Calculated properties

| Compound | Method | Remark | log10 of the forward rate coefficient in s⁻¹ at 200 °C | log10 of the forward rate coefficient in s⁻¹ at 300 °C | log10 of the forward rate coefficient in s⁻¹ at 400 °C | log10 of the site-normalized backward rate constant in s⁻¹ at unit coverages, 300 °C | log10 of the reaction probability per incident gas molecule at 300 °C |
|---|---|---|---|---|---|---|---|
| the reaction AlH(CH3)Cl* → AlHCl* + CH3* on Al-terminated θ-CuAl2(001) | harmonic transition-state theory on rev-vdW-DF2 | this method missed its lab check on barriers | 6.1 | 7.2 | 7.9 | 8.9 | 0.0 |